{"compound": "Mg3SSeTe", "space_group": "P3m1", "system": "at 0.5 GPa", "method": "GGA-PBE", "me* [m_0]": 0.21}
{"compound": "Co8Ge5Si3", "space_group": "R3, No. 146", "system": "3 GPa", "method": "LAK", "DOS near EF (about ±0.4 eV) [states/eV per atom]": 0.405}
{"compound": "SnSi3O8", "space_group": "P1, No. 1", "method": "MACE-MPA-0 (machine-learned potential)", "volume [Å³/atom]": 19}
{"compound": "Ga5N4As", "space_group": "R3m", "method": "PET-OMat-S (machine-learned potential)", "compression modulus [GPa]": 124}
{"compound": "ruthenium nickel silicide (RuNi2Si6)", "space_group": "I4/mmm, No. 139", "system": "4.5 GPa", "method": "GGA-PBE", "DOS near EF (about ±0.2 eV) [states/eV per atom]": 0.279}
{"compound": "LaTiO2Se", "space_group": "P4/mmm, No. 123", "method": "GGA-PBEsol", "volume [Å³/atom]": 16}
{"compound": "Sn2GeC", "space_group": "P3m1", "method": "SevenNet-l3i5 (machine-learned potential)", "compression modulus [GPa]": 71}
{"compound": "intermetallic NiAl", "space_group": "P4/mmm, No. 123", "system": "keeping the TiAl lattice", "method": "EAM (force field)", "compression modulus [GPa]": 45, "measured": "unstrained NiAl (Pm-3m): bulk modulus = 166 GPa"}